Calculated properties

We ran DFT-r2SCAN on ZrVW (121) [Imma] and found that its r²SCAN adsorption energy of H is -1.14 eV.
When Hf2Zr3N4 (10-13) [P-3m1] is calculated with DFT-r2SCAN, the r²SCAN adsorption energy of H is -1.53 eV.
When Zr3ZnN (130) [Cmcm] is calculated with DFT-r2SCAN, the r²SCAN adsorption energy of H is -1.26 eV.
When ZrMoSb4 (20-1) [Cm] (slab: large) is calculated with DFT-r2SCAN, the r²SCAN adsorption energy of H is -0.17 eV, the r²SCAN adsorption energy of S is -1.19 eV and the r²SCAN adsorption energy difference ΔE_H* − ΔE_S* is 1.02 eV.
We ran DFT-r2SCAN on Hf2GaSi [P21/m] and found that its r²SCAN adsorption energy of H is -0.69 eV, its r²SCAN adsorption energy of N is -1.64 eV and its r²SCAN adsorption energy difference ΔE_H* − ΔE_N* is 0.95 eV.
When Nd3Te2 [Pnma] is calculated with DFT-r2SCAN, the r²SCAN adsorption energy of H is -1.208 eV, the E_ads of CO (r2SCAN) is -3.17 eV and the r²SCAN adsorption energy difference ΔE_H − ΔE_CO is 1.96 eV.
When the (0001) surface of K3Pt7B2 [R-3m] is calculated with DFT-r2SCAN, the r²SCAN adsorption energy of H is -0.83 eV, the E_ads of OOH (r2SCAN) is 2.559 eV and the r²SCAN adsorption energy difference ΔE_H − ΔE_OOH is -3.38 eV.
We ran DFT-r2SCAN on the (010) surface of Zr2TiN2 [C2/m] and found that its r²SCAN adsorption energy of H is -1.04 eV, its r²SCAN adsorption energy of S is -3.88 eV and its r²SCAN adsorption energy difference ΔE_H* − ΔE_S* is 2.84 eV.
We ran DFT-r2SCAN on MgCoAl4 (010) [Cmcm] (slab: large) and found that its r²SCAN adsorption energy of H is -0.29 eV.
We ran DFT-r2SCAN on Sc2Mg2Co (001) [I4/mmm] and found that its r²SCAN adsorption energy of H is -0.05 eV, its E_ads of CH3 (r2SCAN) is 0.73 eV and its r²SCAN adsorption energy difference ΔE_H − ΔE_CH3 is -0.78 eV.
We ran DFT-r2SCAN on Hf2Ag (001) [I4/mmm] and found that its r²SCAN adsorption energy of H is -0.71 eV.
When BaLa2Mn6Si6 (001) [I4/mmm] is calculated with DFT-r2SCAN, the r²SCAN adsorption energy of H is -0.50 eV, the r²SCAN adsorption energy of S is -2.20 eV and the r²SCAN adsorption energy difference ΔE_H* − ΔE_S* is 1.71 eV.